First-principles data

r²SCAN+rVV10 predicts that fluorinated MgO(111) with a bridging-F density of 13.1 nm⁻² and a HF coverage of 4.4 nm⁻² (A = 0.92 nm² per surface cell) (remark: a rebuilt layer, which a real surface needn't reach; from a provisional projection) has a ⟨ICOHP⟩ of F–Mg bonds for an added F atom bound to 4 Mg with at least one of them over 0.6 Å higher than itself of -1.04 eV and a mean fluorine–magnesium bond order from ICOBI for added fluorine that is 4-fold coordinated by magnesium and sits over 0.6 Å below at least one of those atoms of 0.08.